Calculated properties

formula & symmetry & case & functional & remark & result & experimental value \\
\hline
WMo3TeS7 & Pm, monoclinic & - & PBE+D3(BJ) & - & V/N 18.5 Å^3/atom & - \\
inverse Heusler Mn2CoSi & F-43m, cubic & (110) slab, 4.0 Å film & PBE & - & mean nearest-neighbor separation 2.410 Å; height difference between the highest and lowest nuclei in the film 2.929 Å; shortest interatomic distance 2.351 Å & - \\
Hf4Al2CN & P-3m1, trigonal & Vac_Hf[0] (next to 3 N), 32-atom cell & PBEsol & - & density of states N(E) averaged over approximately EF ± 0.4 eV 0.350 states/eV per atom & - \\
HfZr2SnS8 & Cm, monoclinic & - & r²SCAN+D3(BJ) & - & V/N 22.8 Å^3/atom & - \\
3C-SiC & F-43m & (110) surface, 9.3 Å film, hydrogen-capped & r2SCAN & - & calculated direct gap Eg,dir 2.411 eV & bulk SiC (cubic, F-43m): smallest direct gap 6.0 eV (300 K) \\
CeIr2Si2 & P4/nmm & - & LDA & - & unit-cell parameter a 4.099 Å; lattice constant c 9.765 Å & - \\
CoNiGeSi & Pmc21, orthorhombic & - & PBEsol & - & V/N 12.2 Å^3/atom & - \\
NbW3S4Te4 & Pm, monoclinic & - & optB88-vdW & doubtful & density of states N(E) averaged over approximately EF ± 0.4 eV 0.298 states/eV per atom & - \\
SnCuO2 & P4mm, tetragonal & 2D form, 4 layers & PBE+D3(BJ) & doubtful & cleavage energy 0.43 J/m^2 & - \\
kesterite Cu2ZnGeSe4 & - & Vac_Ge[0], 32-atom cell, from the pure elements & AM05 & doubtful: it includes the strain energy of another functional's geometry & defect formation energy 1.70 eV & - \\
LaRhGe3 & I4mm, tetragonal & (100) slab, 8.8 Å film & MS2 & doubtful: it includes the strain energy of another functional's geometry & E_surf 1.18 J/m^2 & - \\
MnRuP2 & Pmn21, orthorhombic & (100) slab, 4.4 Å film & PBEsol & doubtful & E_surf 2.09 J/m^2 & - \\